We ran HSE06 ΔSCF on r²SCAN+rVV10 geometries on a surface Hf atom (bonded to 6 O, and to O of the adsorbate; 1.1 Å below the adsorbate-free surface's top heavy atom) beside intact adsorbed hexafluoroacetylacetone (enol) on bare monoclinic HfO2(001) (coverage 0.95 per nm²) (remark: its lab check passed, but had no case like this; the surface is metastable, as it has a lower form; at best metastable, as a reacted form is lower; a bond of the surface opens; less sure for a transition metal in a compound) and found that its ΔEB(Hf 4f7/2) relative to the substrate line is 0.16 eV.